Calculated properties

According to HSE06 on r²SCAN geometries, a Zn atom (neighbours O at 1.90, 1.93 and 2.04 Å; H at 1.71 Å; nearest metal Zn at 2.79 Å; 1.71 Å from the defect) at interstitial H (charge 0; as H on metal; nearest metals Zn at 1.7 Å, Zn at 1.7 Å, Ga at 2.8 Å, In at 3.1 Å and In at 3.2 Å) in amorphous InGaZnO4 (cooled at 3 K/ps) (remark: a learned potential made the glass; the structure isn't a minimum in HSE06; the isotropic part lacks core polarization; this form is never the stable one in HSE06) has a ⁶⁷Zn isotropic hf coupling of 3.1 MHz, a ⁶⁷Zn hyperfine principal value (smallest in magnitude) of -0.2 MHz, a ⁶⁷Zn hyperfine coupling A_yy (intermediate-magnitude principal value) of -8.7 MHz and a principal ⁶⁷Zn HFCC (largest in magnitude) of 18.3 MHz.